In$_{8}$As$_{3}$Sb$_{5}$ [C222] was studied in HSE06 (remark: doubtful: it includes the strain energy of another functional's geometry), where its ΔH$_{f}$ equals 0.0 eV/atom. Within PBEsol, TaCu$_{2}$ [Immm] is found to have a ΔH$_{f}$ of 0.1 eV/atom.